DFT results

r2SCAN+rVV10 gives the band of the C-H stretch of CH bonded to two C and Hf (5 modes per cell) at the reacting site after the step O-H* + HfCp(NMe2)3 → O-Hf(C5H5)(NMe2)2* + HNMe2 on (101)-oriented alpha-cristobalite SiO2 with 4.9 Q3 Si-OH surface sites per nm² (computational cell 1.6 nm² in area) (remark: the product may have lower forms) a mean length of the stretching bonds of 1.081 Å and a Cartesian force constant between the bond's two atoms (along the bond) of 33.6 eV/Å².